First-principles data

Crystal & Symmetry & Theory & Remark & E_f [eV per atom] \\
\hline
Sc5RhGa4 & P4/mmm & HSE06 & doubtful: it includes the strain energy of another functional's geometry & -0.76 \\